We ran r2SCAN+rVV10 on an isolated slab with 6 metal-atom layers built from bulk P21/c HfO2 in the (-111) orientation (bare, doped with 1 La for Hf and 1 interstitial H per 44 Å² cell, dopants in the outermost cation layer) (remark: not checked against measurements) and found that its average ECN of La is 5.9, its average nearest-neighbor bond length of La is 2.385 angstrom, its average Bader charge on the lanthanum atoms is 2.16 e, its shortest interatomic distance between La and H is 3.38 angstrom and its mean change of the bond vectors well away from the dopants is 0.01 angstrom.